DFT results

Compound & Space group & Method & Theoretical density [g cm⁻³] & Average nearest-neighbor distance [Å] & Lattice parameter along the a axis [Å] & Cell parameter along the c axis [Å] & Mean Se-site bond distance (CN = 4) [Å] \\
\hline
CdZnSe$_2$ & R3m, no. 160 & DFT-PBE & 5.234 & 2.534 & 4.212 & 20.80 & 2.589 \\